NaSnH (P2_1/m, #11) was studied in AM05, where its enthalpy of formation equals -0.08 eV/atom. MgTl2ZnF6 (Fm-3m) was studied in HSE06 hybrid DFT, where its enthalpy of formation equals -2.56 eV/atom. Ge2SSe3 (Cm, #8) was studied in RPA@r2SCAN (remark: doubtful: it includes the strain energy of another functional's geometry), where its enthalpy of formation equals -0.29 eV/atom. Within PET-OMat-S (machine-learned potential), MgZr3 (P-6m2, #187) is found to have an enthalpy of formation of 0.04 eV/atom. Within mBEEF, K2PdF3Cl (Amm2, #38) is found to have an enthalpy of formation of -2.24 eV/atom. Ba3CdSn2O8 (Pm) was studied in HSE06 hybrid DFT (remark: doubtful: it includes the strain energy of another functional's geometry), where its enthalpy of formation equals -2.02 eV/atom. Within HSE06 hybrid DFT, CaAu4P2 (R-3m) is found to have an enthalpy of formation of -0.25 eV/atom. yttrium niobate (Cmc2_1, #36) was studied in r2SCAN meta-GGA, where its enthalpy of formation equals -3.36 eV/atom. Within AM05, CaLa2Ir (R3m, #160) is found to have an enthalpy of formation of -0.36 eV/atom. MgCd2Se2Te (Imm2, #44) was studied in r2SCAN meta-GGA, where its enthalpy of formation equals -0.89 eV/atom. Within r2SCAN meta-GGA, Ba3Au2Zn2As4 (P-3m1, #164) is found to have an enthalpy of formation of -0.94 eV/atom. CsNaCd2As2 (P-3m1, #164) was studied in PET-OMat-S+D3(BJ) (machine-learned potential) (remark: doubtful: it relaxed to a cell whose proportions differ from the given one's by over 8%), where its enthalpy of formation equals -0.35 eV/atom. Within MACE-MPA-0 (machine-learned potential), Y3BiO4Se2 (Amm2, #38) is found to have an enthalpy of formation of -2.62 eV/atom. Cs2HgSiSe4 (I-42m, #121) was studied in DFT (PBEsol), where its enthalpy of formation equals -0.77 eV/atom. CaYPd4In2 (P-6m2) was studied in TM, where its enthalpy of formation equals -0.70 eV/atom. RbI (F-43m) was studied in RPA@r2SCAN, where its enthalpy of formation equals -1.72 eV/atom. Experiment gives RbI (Fm-3m) a formation enthalpy of -328 kJ/mol (298 K).